* m-Hf0.5Zr0.5O2 (111) slab in vacuum (P21/c, 6 cation layers), Hf and Zr in alternate planes, bare, doped with 1 Si for Hf per 49 Å² cell, dopants in the outermost cation layer: one-shot HSE06 on r2SCAN+rVV10 orbitals and geometries (remark: not checked against measurements; includes a lasting rearrangement of the host) Si substitution energy referenced to α-cristobalite (taken up) and monoclinic HfO2 (given off) 0.433 eV per Si